Computed values

Bi2Ba2O2Se3 [C2/m], conduction electrons by r2SCAN + SOC (remark: The undoped crystal's own electrons and holes change the coefficient by 10 μV/K or more up to 10¹⁸ per cm³ at 900 K, and the second set's often at heavier doping and lower temperature too. Those values hang on the gap, and on giving electrons and holes the same relaxation time. r2SCAN usually makes a gap too narrow. HSE06 gives these bands a gap of 1.42 eV) → Seebeck coefficient at 600 K (doping 1e+18 per cm³) -635 μV/K, Seebeck coefficient at 600 K (doping 1e+19 per cm³) -437 μV/K, Seebeck coefficient at 600 K (doping 1e+20 per cm³) -239 μV/K, Seebeck coefficient at 600 K (doping 1e+21 per cm³) -49 μV/K
AgScP2O7 [P21/c] by DFT (r2SCAN) → rms displacement along one axis at 0 K (Ag) 0.056 Å, rms displacement along one axis at 0 K (Sc) 0.041 Å, rms displacement along one axis at 0 K (P) 0.041 Å, rms displacement along one axis at 0 K (O) 0.061 Å
Sc4Zr3O12 [P1] by DFT (r2SCAN) → volume 11.7 Å³ per atom
Al2Ca5Si2N8 [Pbcn] by DFT (r2SCAN) → rms displacement along one axis at 298 K (Ca) 0.080 Å, rms displacement along one axis at 298 K (Al) 0.060 Å, rms displacement along one axis at 298 K (Si) 0.057 Å, rms displacement along one axis at 298 K (N) 0.075 Å
ZnCu2SiSe2S2 [C2], hole-type charge carriers by HSE06 + SOC → highest power factor over relaxation time (with a coefficient of at least 100 microvolt per K, 300 K) 12 ×10¹⁰ W/(m K² s)
RuVAs [F-43m] by DFT (r2SCAN) → powder d 19.7 pm/V, largest d with pump and harmonic polarised alike 27.0 pm/V, refractive index 5.044, Miller ratio 0.001 pm/V
cryolite-type sodium hexahydroaluminate, conduction electrons by HSE06 + SOC → Seebeck coefficient at 600 K (doping 1e+18 per cm³) -474 μV/K, Seebeck coefficient at 600 K (doping 1e+19 per cm³) -280 μV/K, Seebeck coefficient at 600 K (doping 1e+20 per cm³) -112 μV/K
LaRbS2 [R-3m] by r2SCAN+rVV10 → formation energy -2.19 eV per atom
Rh7Sc4Ge6 [Im-3m] by DFT (r2SCAN) → rms displacement along one axis at 298 K (Sc) 0.091 Å, rms displacement along one axis at 298 K (Rh) 0.063 Å, rms displacement along one axis at 298 K (Ge) 0.068 Å
RbLaTa2O7 [P4/mmm] by hybrid DFT (HSE06) → electronic permittivity 3.64, refractive index 1.91, birefringence 0.106, reflectance below the gap 0.097, electronic polarisability 18.8 Å³ per formula unit
Ag2CdGeS4 [Pmn21] by DFT (r2SCAN) → largest Pockels coefficient 4.29 pm/V, largest n3r 71.0 pm/V, largest n3r over the permittivity along the field 7.49 pm/V
BaSc2(P2O7)2 [P-1], at 600 K by DFT (r2SCAN) → cubic forces at classical thermal displacements percent of harmonic 18, four phonon percent of heat carrying phonons scattering 18, tunnelling percent of conductivity 33
Ba2YNbO6 [I4/m], electrons by r2SCAN + SOC → highest power factor over relaxation time (300 K) 33 ×10¹⁰ W/(m K² s), highest power factor over relaxation time (600 K) 68 ×10¹⁰ W/(m K² s), highest power factor over relaxation time (900 K) 97 ×10¹⁰ W/(m K² s)
WCa2O5 [C2], hole-type charge carriers by HSE06 + SOC → highest power factor over relaxation time (300 K) 15 ×10¹⁰ W/(m K² s), highest power factor over relaxation time (600 K) 31 ×10¹⁰ W/(m K² s), highest power factor over relaxation time (900 K) 37 ×10¹⁰ W/(m K² s)
C3S [P63mc], conduction electrons by r2SCAN + SOC → Seebeck coefficient at 900 K (doping 1e+18 per cm³) -548 μV/K, Seebeck coefficient at 900 K (doping 1e+19 per cm³) -352 μV/K, Seebeck coefficient at 900 K (doping 1e+20 per cm³) -168 μV/K
rock-salt hafnium(IV) carbide [Fm-3m], conduction electrons by r2SCAN + SOC (remark: The undoped crystal's own electrons and holes change the coefficient by 10 μV/K or more up to 10²¹ per cm³ at 300 K, up to 10²¹ at 600 K and up to 10²¹ at 900 K, and the second set's often at heavier doping and lower temperature too. Those values hang on the overlap, and on giving electrons and holes the same relaxation time. r2SCAN can close a real gap. HSE06 gives these bands no gap) → highest power factor over relaxation time (300 K) 3.3 ×10¹⁰ W/(m K² s), highest power factor over relaxation time (600 K) 11 ×10¹⁰ W/(m K² s), highest power factor over relaxation time (900 K) 20 ×10¹⁰ W/(m K² s)
CuSrP [P63/mmc], hole-type charge carriers by HSE06 + SOC → Seebeck coefficient at 900 K (doping 1e+18 per cm³) 111 μV/K, Seebeck coefficient at 900 K (doping 1e+19 per cm³) 186 μV/K, Seebeck coefficient at 900 K (doping 1e+20 per cm³) 167 μV/K
PdSnF6 [R-3] by r2SCAN and HSE06 → static dielectric constant 5.1
AsP3 [Cm] by HSE06 + SOC → undoped Seebeck coefficient (300 K) -314 μV/K, undoped Seebeck coefficient (600 K) -200 μV/K, undoped Seebeck coefficient (900 K) -159 μV/K
Ag2ScAlTe4 [I-4], at 300 K by r2SCAN+rVV10 → median free path (heat carriers) 21 nm, median speed (heat carriers) 1.3 km/s, median lifetime (heat carriers) 15 ps
ZrMnSe4 [C2/m], evaluated at temperature T = 600 K by r2SCAN+rVV10 → frequency below which heat is carried in 100 nm grains (50%) 46 cm-1, frequency below which heat is carried in 100 nm grains (90%) 120 cm-1
tetraboron carbide [Cm], conduction electrons by r2SCAN + SOC → Seebeck coefficient at 900 K (doping 1e+18 per cm³) -752 μV/K, Seebeck coefficient at 900 K (doping 1e+19 per cm³) -554 μV/K, Seebeck coefficient at 900 K (doping 1e+20 per cm³) -357 μV/K, Seebeck coefficient at 900 K (doping 1e+21 per cm³) -173 μV/K
Hg2MgTe3 [Cc] by r2SCAN + SOC (remark: The undoped crystal's own electrons and holes change the coefficient by 10 μV/K or more up to 10¹⁸ per cm³ at 600 K and up to 10¹⁹ at 900 K, and the second set's often at heavier doping and lower temperature too. Those values, of which some even have their sign reversed, hang on the gap, and on giving electrons and holes the same relaxation time. r2SCAN usually makes a gap too narrow. HSE06 gives these bands a gap of 0.77 eV) → undoped conductivity over relaxation time (300 K) 0.00016 ×10¹⁸ per Ω m s, undoped conductivity over relaxation time (600 K) 0.037 ×10¹⁸ per Ω m s, undoped conductivity over relaxation time (900 K) 0.28 ×10¹⁸ per Ω m s
AlB2-type MgB2 [P6/mmm], at 600 K by DFT (r2SCAN) → median speed (heat carriers along the worst direction) 4.8 km/s, median lifetime (heat carriers along the worst direction) 4.7 ps
Sn2SrO3 [Pcca], hole-type charge carriers by r2SCAN + SOC → Seebeck coefficient at 600 K (doping 1e+18 per cm³) 744 μV/K, Seebeck coefficient at 600 K (doping 1e+19 per cm³) 546 μV/K, Seebeck coefficient at 600 K (doping 1e+20 per cm³) 349 μV/K, Seebeck coefficient at 600 K (doping 1e+21 per cm³) 158 μV/K
HfSc2Ag2S6 [P-31m] by HSE06 + SOC → undoped Seebeck coefficient (a, 900 K) -86 μV/K, undoped Seebeck coefficient (c, 900 K) 616 μV/K
Al3Te3I [Pnma], at 600 K by r2SCAN+rVV10 → lattice thermal conductivity 1.1 W/(m K), isotopically pure lattice thermal conductivity 1.1 W/(m K), lattice thermal conductivity in 100 nm grains 0.96 W/(m K), lattice thermal diffusivity 0.91 mm²/s, isochoric heat capacity 1.23 MJ/(m³ K), heat capacity weighted anharmonic linewidth percent of frequency 2.3
Ga4CdP4S [R3m], hole-type charge carriers by r2SCAN + SOC → highest power factor over relaxation time (300 K) 6.0 ×10¹⁰ W/(m K² s), highest power factor over relaxation time (600 K) 20 ×10¹⁰ W/(m K² s), highest power factor over relaxation time (900 K) 39 ×10¹⁰ W/(m K² s)
HgI2-type zinc(II) chloride, conduction electrons by r2SCAN + SOC → Seebeck coefficient at 300 K (doping 1e+18 per cm³) -372 μV/K, Seebeck coefficient at 300 K (doping 1e+19 per cm³) -185 μV/K, Seebeck coefficient at 300 K (doping 1e+20 per cm³) -55 μV/K
HfCa6S8 [Fm-3m] by DFT (r2SCAN) → vibrational free energy (50 K) 38 meV/atom, vibrational free energy (100 K) 35 meV/atom, vibrational free energy (200 K) 21 meV/atom, vibrational free energy (298 K) -4 meV/atom, vibrational free energy (600 K) -121 meV/atom, vibrational free energy (1000 K) -335 meV/atom
CsK2HoP2O8 [P-3m1], conduction electrons by r2SCAN + SOC → Seebeck coefficient at 300 K (doping 1e+18 per cm³) -397 μV/K, Seebeck coefficient at 300 K (doping 1e+19 per cm³) -208 μV/K, Seebeck coefficient at 300 K (doping 1e+20 per cm³) -68 μV/K, Seebeck coefficient at 300 K (doping 1e+21 per cm³) -25 μV/K
VBaOF4 [Fdd2] by r2SCAN+U and HSE06 → elastic constant (C11) 89.6 GPa, elastic constant (C12) 31.6 GPa, elastic constant (C13) 30.1 GPa, elastic constant (C22) 92.6 GPa, elastic constant (C23) 35.4 GPa, elastic constant (C33) 103 GPa